Formula	Case	Functional	Remark	Result
MoCl5 on the (0001) face of low-quartz SiO2 bearing 9.7 geminal silanol groups per nm²	molecularly adsorbed at 0.70 per nm²	HSE06-D3//r2SCAN+rVV10	the same calculation in r2SCAN+rVV10 missed its lab check	adsorption energy (negative if bound) -0.87 eV
Ti(OiPr)4 adsorbed on fluorinated α-Al2O3(0001), with 15.3 bridging F per nm²	molecularly adsorbed at 0.73 per nm²	ωB97M-V//r2SCAN+rVV10	not checked against measurements	adsorption energy (negative if bound) -0.90 eV
ZrCp(NMe2)3 adsorbed on bare Cu2O(111)	molecularly adsorbed at 0.81 per nm²	RPBE-D3//r2SCAN+rVV10	not checked against measurements; partly dissociated, with a bond stretched by over 18%; distant slab atoms move, so it may depend on the cell's size; the surface is metastable, as it has a lower form	adsorption energy (negative if bound) -3.24 eV
NO adsorbed on the clean m-HfO2(-111) surface	molecularly adsorbed at 0.76 per nm²	rev-vdW-DF2//r2SCAN+rVV10	not checked against measurements	adsorption energy (negative if bound) -0.51 eV
HI adsorbed on Si(111), with one H on each top Si atom	coverage 0.87 per nm², intact	rev-vdW-DF2//r2SCAN+rVV10	not checked against measurements	adsorption energy (negative if bound) -0.15 eV
SiMe3(NMe2) adsorbed on chlorinated rutile TiO2(110), with 2.6 terminal Cl and 2.6 bridging Cl per nm²	molecularly adsorbed at 0.87 per nm²	rev-vdW-DF2//r2SCAN+rVV10	not checked against measurements; the gap nearly closes, so it's sensitive to the cell and method; depends on the slab's thickness	adsorption energy (negative if bound) -0.77 eV
BuPO3H2 adsorbed on Ru(0001), with a full layer of H in fcc hollows	molecularly adsorbed at 0.63 per nm²	rev-vdW-DF2	not checked against measurements	adsorption energy (negative if bound) -0.67 eV
MoBr4* on Br-precovered Mo(110), 5.3 Br nm⁻²	in-plane cell area 1.12 nm²	rev-vdW-DF2	this method missed its lab check on clean surfaces; it may split as it lands	adsorption energy E_ads (negative = bound) -3.54 eV
HF on Ge(100)-(2×1) with each dimer atom capped by a single Cl	molecularly adsorbed at 0.78 per nm²	rev-vdW-DF2//r2SCAN+rVV10	not checked against measurements	adsorption energy (negative if bound) -0.34 eV
SiCl3N(C(CH3)(NCH3))(CH3) adsorbed on Si-terminated CoSi2(111)	-	RPBE//rev-vdW-DF2	the same calculation in rev-vdW-DF2 missed its lab check; a lower, chelated state may have been missed	adsorption energy E_ads (negative = bound) 1.33 eV; ΔEf (references: CH4(g), NH3(g), SiH4(g), HCl(g), H2(g)) 4.27 eV
B2H6 adsorbed on TiN(111) with a full monolayer of O at the next N lattice sites and 1/3 ML H bonded to the O	molecularly adsorbed at 1.08 per nm²	vdW-DF2	not checked against measurements; an idealized termination	adsorption energy (negative if bound) -0.34 eV
Cu(hfac)(cod) adsorbed on Al-terminated θ-CuAl2(001)	cod: 1,5-cyclooctadiene, hfac: hexafluoroacetylacetonate	rev-vdW-DF2	this method missed its lab check; a bond is so stretched that an adsorbate may be little more than its pieces; some starts fell apart, so it may be short-lived	adsorption energy E_ads (negative = bound) -3.12 eV; formation energy relative to Cu(s), CH4(g), H2O(g), HF(g) and H2(g) 14.83 eV
NH2 adsorbed on the clean Ni(111) surface	molecularly adsorbed at 1.20 per nm²	vdW-DF2	the same calculation in r2SCAN+rVV10 missed its lab check	adsorption energy (negative if bound) -2.46 eV
RuCp2 adsorbed on β-Si3N4(0001) with 6.0 F and 6.0 NH per nm²	coverage 0.67 per nm², intact	rev-vdW-DF2//r2SCAN+rVV10	not checked against measurements	adsorption energy (negative if bound) -0.41 eV
CF2 on O-precovered Ir(111) (quarter monolayer, fcc hollows, 2×2 periodicity)	molecularly adsorbed at 0.98 per nm²	rev-vdW-DF2	not checked against measurements; at best metastable, as a reacted form is lower in r2SCAN+rVV10	adsorption energy (negative if bound) -2.72 eV
HF adsorbed on the silicon-terminated (021) face of the C49 polymorph of TiSi2 (a axis shortest, b axis longest)	-	r2SCAN+rVV10//rev-vdW-DF2	the same calculation in rev-vdW-DF2 missed its lab check	adsorption energy E_ads (negative = bound) -0.26 eV
Al(N(CH3)2)2(EtCp) adsorbed on Al-terminated RuAl(100)	-	optB88-vdW//rev-vdW-DF2	the same calculation in rev-vdW-DF2 missed its lab check	adsorption energy E_ads (negative = bound) -3.36 eV; ΔEf [Al(s), CH4(g), NH3(g), H2(g) reference] 6.63 eV
surface-bound SiFI3 on silicon-terminated NbSi2(10-12)	-	optB88-vdW//rev-vdW-DF2	the same calculation in rev-vdW-DF2 missed its lab check	adsorption energy E_ads (negative = bound) -0.82 eV; ΔE_form (ref. HF(g), SiH4(g), HI(g), H2(g)) -4.09 eV
SiMe3(OMe) adsorbed on Si0.5Ge0.5(100)-(2×1), with one H on each dimer atom	molecularly adsorbed at 0.82 per nm²	RPA+rSE@PBEsol//r2SCAN+rVV10	not checked against measurements; one random arrangement of the alloy	adsorption energy (negative if bound) -0.39 eV
H2 on am-InGaZnO4 with a surface OH concentration of 6.9×10¹⁴ cm⁻²	molecularly adsorbed at 0.86 per nm²	r2SCAN+rVV10	not checked against measurements; one small patch, and a learned potential made the glass; the surface is metastable, as it has a lower form	adsorption energy (negative if bound) -0.14 eV
HfCl4 on wurtzite ZnO(0001) hydroxylated with 5.6 bridging OH per square nanometre	molecularly adsorbed at 0.92 per nm²	rev-vdW-DF2//r2SCAN+rVV10	not checked against measurements; the slab has an unscreened polarization field; a bond of the surface opens	adsorption energy (negative if bound) -3.35 eV
SiH2 adsorbed on the clean Co(0001) surface	molecularly adsorbed at 1.19 per nm²	rev-vdW-DF2	the same calculation in r2SCAN+rVV10 missed its lab check	adsorption energy (negative if bound) -3.83 eV